formula; case; theory; remark; quadrupole coupling C_Q of ⁶⁷Zn [MHz]
amorphous InGaZnO4; "Zn atom (bonded to 4 O; 2.42 Å from the defect) at an O vacancy holding two H (charge +2; as one H on metal and a hydroxyl; the missing O was bonded to 1 Ga and 3 Zn; nearest metals Zn at 1.8 Å, Zn at 1.9 Å, Zn at 2.7 Å, Ga at 3.1 Å and In at 3.4 Å)"; LAK on r2SCAN geometries; "such values missed their lab check; a learned potential made the glass"; 14.6